Calculated properties

compound	space group	method	remark	bulk modulus divided by modulus of rigidity	v_l [km s⁻¹]	transverse sound velocity [km s⁻¹]	mean sound velocity v_m [km s⁻¹]	Debye temp. [K]	minimum lattice thermal conductivity κ_min [W/(m K)]	measured
monoclinic manganese fluosilicate (MnSiF6)	P21/c	r2SCAN+U	-	0.99	4.44	2.91	3.19	412	1.1	-
Ba2SrPd2	P4/mbm	DFT (r2SCAN)	metallic, and in good metals electrons carry most of the heat	1.97	2.95	1.62	1.81	168	0.33	-
hexagonal In3Ni2RhY3	P-62m	DFT (r2SCAN)	metallic, and in good metals electrons carry most of the heat	3.67	4.18	1.87	2.11	229	0.59	-
tetragonal Ca2CuZn7	P-4m2	DFT (r2SCAN)	metallic, and in good metals electrons carry most of the heat	5.49	3.74	1.43	1.63	184	0.53	-
β-silver monoiodide	P63mc	r2SCAN+rVV10	-	8.04	2.58	0.84	0.96	88	0.22	Debye temperature = 116 K (β, single crystal); AgI (phase not stated): longitudinal speed of sound = 2.29 km/s (298 K), transverse speed of sound = 0.88 km/s (298 K)
tetragonal BaCa4Cu2N4	P4/ncc	DFT (r2SCAN)	-	2.12	5.49	2.95	3.30	367	0.89	-
tetragonal CaLa5Te8	I-4	r2SCAN+rVV10	metallic, and in good metals electrons carry most of the heat	2.01	3.67	2.01	2.24	210	0.42	-
hexagonal BCaCuNi3	P6/mmm	DFT (r2SCAN)	metallic, and in good metals electrons carry most of the heat	2.02	5.96	3.25	3.63	466	1.3	-
hexagonal AlFeS7Sm3	P63	DFT (r2SCAN)	-	2.09	4.68	2.53	2.82	303	0.70	-
tetragonal trinickel phosphide (Ni3P)	P42/n	DFT (r2SCAN)	metallic, and in good metals electrons carry most of the heat	3.72	6.09	2.71	3.06	414	1.3	-
Ti2Ni2Ag	P4/mbm	DFT (r2SCAN)	metallic, and in good metals electrons carry most of the heat	2.54	5.60	2.85	3.19	393	1.1	-
trigonal Ni3Ti2Zn	P-3m1	DFT (r2SCAN)	metallic, and in good metals electrons carry most of the heat	3.06	5.80	2.77	3.11	397	1.2	-
hexagonal AuCuMg3RhY3	P-6	DFT (r2SCAN)	metallic, and in good metals electrons carry most of the heat	3.10	4.16	1.97	2.22	238	0.58	-
tetragonal MoPt4W	P4/mmm	DFT (r2SCAN)	metallic, and in good metals electrons carry most of the heat	2.39	4.73	2.45	2.75	330	0.87	-
orthorhombic Cu2LaZn5	Immm	DFT (r2SCAN)	metallic, and in good metals electrons carry most of the heat	3.14	4.09	1.93	2.17	253	0.67	-
trigonal Al2EuSi2	P-3m1	DFT (r2SCAN)	metallic, and in good metals electrons carry most of the heat	1.45	5.55	3.33	3.68	394	0.88	-
orthorhombic CaS4Sn3	Cmmm	DFT (r2SCAN)	metallic, and in good metals electrons carry most of the heat	1.83	4.80	2.70	3.00	308	0.67	-
orthorhombic Cu2GeSiTe4	Fmm2	r2SCAN+rVV10	-	2.50	3.47	1.77	1.99	197	0.43	-
tetragonal In3RuSc4	P4/mmm	DFT (r2SCAN)	metallic, and in good metals electrons carry most of the heat	2.16	4.67	2.50	2.79	302	0.71	-
monoclinic Ag3La4Ni2	P2/m	DFT (r2SCAN)	metallic, and in good metals electrons carry most of the heat	2.96	3.24	1.57	1.76	181	0.42	-
tetragonal AgCa2IrN	P4/mmm	DFT (r2SCAN)	metallic, and in good metals electrons carry most of the heat	1.87	4.69	2.62	2.92	324	0.77	-
monoclinic Pd2SiY2	C2/c	DFT (r2SCAN)	metallic, and in good metals electrons carry most of the heat	3.46	4.64	2.12	2.39	262	0.67	-
hexagonal caesium platinide (Cs2Pt)	P63/mmc	DFT (r2SCAN)	-	2.60	1.95	0.98	1.10	97	0.19	-
CaRu2Ga2C	P4/mmm	DFT (r2SCAN)	metallic, and in good metals electrons carry most of the heat	1.60	6.27	3.66	4.06	485	1.2	-
Ba(ClO3)2	Fdd2	DFT (r2SCAN)	-	2.41	3.88	2.01	2.24	260	0.66	-
Ag4InP10	R3m	DFT (r2SCAN)	metallic, and in good metals electrons carry most of the heat	2.46	4.73	2.43	2.72	297	0.72	-
tetragonal CrPtRhV	I-4m2	DFT (r2SCAN)	metallic, and in good metals electrons carry most of the heat	1.76	5.42	3.08	3.43	424	1.1	-
hulsite (BFe3O5)	-	r2SCAN+U	-	2.81	7.38	3.62	4.07	562	1.7	-
Ca3P2	C2/m	r2SCAN+rVV10	-	1.87	5.81	3.25	3.61	359	0.76	-
orthorhombic La2S5Sn	Pbam	DFT (r2SCAN)	-	2.08	5.03	2.72	3.04	319	0.73	-
triclinic Al2MnSSe3	P1	DFT (r2SCAN)	-	1.86	4.35	2.44	2.71	279	0.61	-
tetragonal AgCu2S4Ta	I-42m	DFT (r2SCAN)	-	4.10	4.22	1.81	2.04	224	0.59	-